Computed values

| Compound | Space group | Case | Method | Remark | Result |
|---|---|---|---|---|---|
| monoclinic CuAl | C2/m, monoclinic | substitutional Ti impurity at the Al site (TiAl), Al sublattice 4i, first neighbor Cu, first-neighbor distance 2.43 Å, cell choice β = 125° | PBEsol | not checked against measurements | defect formation energy relative to the lowest-energy Ti site at the Cu-rich limit where a native defect becomes spontaneous 0.00 eV; defect formation energy relative to the lowest-energy Ti site at the Al-rich limit where a native defect becomes spontaneous 0.56 eV; formation energy relative to the most stable Ti site, at the midpoint of the chemical potential range 0.10 eV |
| ZrSi2 | Cmcm | off-center Ti on Si's site, the 4c Si site whose nearest neighbor is Si at 2.39 Å | PBEsol | not checked against measurements | defect formation energy relative to the lowest-energy Ti site at the Zr-rich limit where a native defect becomes spontaneous 0.00 eV; defect formation energy relative to the lowest-energy Ti site at the Si-rich limit where a native defect becomes spontaneous 4.57 eV; formation energy relative to the most stable Ti site, at the midpoint of the chemical potential range 1.83 eV |
| cubic cobalt monosilicide | P2_13, cubic | substitutional Ti impurity at the Si site (TiSi) | RPBE | not checked against measurements | defect formation energy relative to the lowest-energy Ti site at the Co-rich limit where a native defect becomes spontaneous 0.00 eV; defect formation energy relative to the lowest-energy Ti site at the Si-rich limit where a native defect becomes spontaneous 0.27 eV; formation energy relative to the most stable Ti site, at the midpoint of the chemical potential range 0.00 eV |
| orthorhombic rhodium silicide | Pnma, orthorhombic | substitutional Ti impurity at the Rh site (TiRh) | PBEsol | not checked against measurements | defect formation energy relative to the lowest-energy Ti site at the Rh-rich limit where a native defect becomes spontaneous 3.34 eV; defect formation energy relative to the lowest-energy Ti site at the Si-rich limit where a native defect becomes spontaneous 0.00 eV; formation energy relative to the most stable Ti site, at the midpoint of the chemical potential range 0.33 eV |
| tetragonal molybdenum disilicide | I4/mmm, tetragonal | substitutional Ti impurity at the Si site (TiSi) | RPBE | not checked against measurements | defect formation energy relative to the lowest-energy Ti site at the Mo-rich limit where a native defect becomes spontaneous 0.00 eV; defect formation energy relative to the lowest-energy Ti site at the Si-rich limit where a native defect becomes spontaneous 5.19 eV; formation energy relative to the most stable Ti site, at the midpoint of the chemical potential range 1.18 eV |
| tetragonal Ru2Al3 | I4/mmm, tetragonal | substitutional Ti impurity at the Al site (TiAl), 4e sublattice of Al | r2SCAN | not checked against measurements | defect formation energy relative to the lowest-energy Ti site at the Ru-rich limit where a native defect becomes spontaneous 0.23 eV; defect formation energy relative to the lowest-energy Ti site at the Al-rich limit where a native defect becomes spontaneous 0.23 eV; formation energy relative to the most stable Ti site, at the midpoint of the chemical potential range 0.23 eV |